crystal	space group	system	theory	remark	result
hexagonal Zr4AsN2S(11-20) surface	No. 187	5.1 Å thick layer	DFT-PBEsol	-	γ_surf 1.81 J/m2
In2Si2TeS5	-	sheet	DFT-HSE06	doubtful	ionization potential (IP) 6.69 eV
ZrV3Mo2Ge4	Amm2	-	DFT-r2SCAN	-	bulk modulus K 179 GPa
Sr2PtIn6	P-3m1	-	DFT-HSE06	doubtful: it includes the strain energy of another functional's geometry	ΔEf -0.48 eV atom⁻¹
monoclinic In3Ga5Se6S2	No. 6	gallium-site zinc (site 4 of 5), 1/10 substitution	r²SCAN+D3(BJ)	-	unit cell dimension a 6.654 angstrom; b 3.832 angstrom; unit-cell parameter c 15.95 angstrom; mean dopant-site bond length (CN = 4) 2.435 angstrom; ΔV_atom/V_atom -1.061 %
orthorhombic RuSn4(110) surface	No. 68	11.0 Å thick layer	PET-OMAD-S (machine-learned potential)	-	γ_surf 0.84 J/m2
hexagonal Y2Ir3Ga	No. 194	neutral missing yttrium atom, 36 atoms per supercell	r²SCAN+D3(BJ)-ATM+SOC	-	DOS within ~0.4 eV of EF 0.697 states/eV per atom
CsCl-type VRu	-	vanadium-site lanthanum, 1/16 substitution	vdW-DF3-opt2	-	DOS within ~0.4 eV of EF 1.422 states/eV per atom
hexagonal ZrS2	No. 186	zirconium-site antimony, 1/8 substitution	HSE06+D3(BJ)	doubtful: it includes the strain energy of another functional's geometry	substitutional energy 5.00 eV
orthorhombic SrMg4Ga2(100) surface	No. 65	9.0 Å thick layer	DFT-r2SCAN	doubtful	DOS within ~0.2 eV of EF 0.444 states/eV per atom
hexagonal ZrAgAl	No. 194	-	DFT (LDA)	-	DOS within ~0.4 eV of EF 0.772 states/eV per atom
monoclinic Fe2Pd6Ag	No. 12	-	DFT (LDA)	-	DOS within ~0.2 eV of EF 0.699 states/eV per atom; spin polarization near the Fermi level -54.89 %; largest local magnetic moment (spin contribution) 3.076 μB